DFT results

r²SCAN with HSE06 band edges run on orthorhombic Y2W3O12, substitutional niobium impurity at the tungsten site, 8d site (0.14, 0.11, 0.38) (remark: further charges may be stable) finished: ZPL (e⁻ capture at q = 0) = 4.62 eV, relaxation energy for electron capture in charge state 0 = 0.98 eV, average phonon energy for electron capture in charge state 0 = 60 meV, lower bound to the Huang-Rhys S factor for electron capture at a centre in charge state 0 = 16.4, classical NMP barrier (e⁻ capture, initial charge state 0) = 3.36 eV, E_em (radiative e⁻ capture, initial charge 0) = 3.63 eV